Compound  System  Functional  Remark  Result
a-In–Ga–Zn–O with cation ratio In:Ga:Zn = 1:3:6  O atom (neighbours Zn at 1.90 Å (which has 4 O), Zn at 1.92 Å (4 O), Zn at 1.96 Å (4 O), Zn at 2.34 Å (4 O); 2.35 Å from the defect) at an O vacancy (charge 0; the missing O was bonded to 1 Ga and 3 Zn; nearest metals Zn at 1.5 Å, Ga at 1.6 Å, Zn at 2.0 Å, Zn at 2.7 Å and Zn at 3.5 Å)  LAK ΔSCF on r2SCAN geometries  not checked against measurements; a learned potential made the glass  core-level O 1s binding-energy shift (relative to its element's mean in the defect-free film) -0.13 eV
clean Cu(111)  O atom (in C10H14CuO4; bonded to C and Cu; one of 2 alike) of the adsorbed product of the step Cu(acac)2 → Cu(acac)* + acac*, coverage 1.14 × 10¹⁴ cm⁻²  PBEsol ΔSCF on r2SCAN+rVV10 geometries  not checked against measurements; the product may have lower forms  core-level O 1s binding-energy shift (relative to O bonded to 2 H in gaseous H2O, after adding the adsorbate-free surface's work function) -4.00 eV
bromellite (BeO)  oxygen vacancy defect complexed with lithium substituting for beryllium, charge -1, atom: O with 3 Be at 1.58 Å and 1 Li at 1.83 Å, 1.8 Å from the defect  HSE06 ΔSCF on r2SCAN geometries  such values missed their lab check  core-level O 1s binding-energy shift (relative to the perfect crystal) -1.54 eV
amorphous Al2O3 on β-Ga2O3(-201)  O atom (bonded to 3 Ga at 1.89 to 1.93 Å; 2.5 Å from the defect's centre; 6.1 Å into the β-Ga2O3 from the other interface) at an O vacancy (charge +2; 6.0 Å into the β-Ga2O3 from the interface) in a stack  PBEsol ΔSCF on HSE06 geometries  atoms' shifts narrowly missed their lab check; one small model of the interface; the glass has partly ordered  core-level O 1s binding-energy shift (relative to the mean line inside the β-Ga2O3 without the defect) 0.77 eV; initial-state part of the O 1s shift (relative to the mean line inside the β-Ga2O3 without the defect) 0.73 eV; final-state (screening) part of the O 1s shift (relative to the mean line inside the β-Ga2O3 without the defect) 0.04 eV
amorphous SiO2 capped with amorphous Al2O3  O atom (bonded to 2 Si at 1.62 to 1.63 Å with an angle of 136°; 4.8 Å from the defect's centre; 2.6 Å into the amorphous SiO2 from the interface) at an O vacancy (charge 0; 4.8 Å into the amorphous SiO2 from the interface) in a stack  PBEsol ΔSCF on HSE06 geometries  atoms' shifts narrowly missed their lab check; one small model of the interface; includes this model's interface dipole  core-level O 1s binding-energy shift (relative to the mean line inside the amorphous Al2O3 without the defect) 0.65 eV; initial-state part of the O 1s shift (relative to the mean line inside the amorphous Al2O3 without the defect) 0.22 eV; final-state (screening) part of the O 1s shift (relative to the mean line inside the amorphous Al2O3 without the defect) 0.43 eV
clean W(110)  O atom (bonded to C, and to 2 W of the surface; one of 2 alike) of intact adsorbed CoCp(CO)2, coverage 0.88 × 10¹⁴ cm⁻²  r2SCAN ΔSCF on r2SCAN+rVV10 geometries  not checked against measurements; at best metastable, as a reacted form is lower  core-level O 1s binding-energy shift (relative to O bonded to C in gaseous CoCp(CO)2, after adding the adsorbate-free surface's work function) -2.84 eV; initial-state part of the O 1s shift (relative to O bonded to C in gaseous CoCp(CO)2, after adding the adsorbate-free surface's work function) 0.41 eV; final-state (screening) part of the O 1s shift (relative to O bonded to C in gaseous CoCp(CO)2, after adding the adsorbate-free surface's work function) -3.25 eV
amorphous Ga-Zn oxide (Ga:Zn = 1:5)  O atom (neighbours Zn at 2.01 Å (which has 4 O), Zn at 2.01 Å (4 O), Zn at 2.02 Å (4 O), Zn at 2.06 Å (4 O)), defect-free, quenched sample 4  LAK ΔSCF on r2SCAN geometries  not checked against measurements; a learned potential made the glass  core-level O 1s binding-energy shift (relative to its element's mean in the defect-free film) 0.12 eV
a-InGaO (In:Ga = 2:1)  O atom (of a hydroxyl; neighbours In at 2.15 Å (which has 5 O), In at 2.30 Å (7 O), In at 2.56 Å (7 O); H at 0.967 Å; 0.97 Å from the defect) at interstitial H (charge -1; as a hydroxyl; nearest metals In at 2.6 Å, In at 2.6 Å, Ga at 2.8 Å, Ga at 2.9 Å and In at 2.9 Å)  HSE06 ΔSCF on r2SCAN geometries  a learned potential made the glass; it may ionize in a larger cell; metals trap two of the electrons, and in HSE06 such forms are almost never as stable as charge +1; includes a lasting rearrangement of the glass; without the cell's charged background, about 0.2 eV higher per unit of positive charge  core-level O 1s binding-energy shift (relative to its element's mean in the defect-free film) 0.61 eV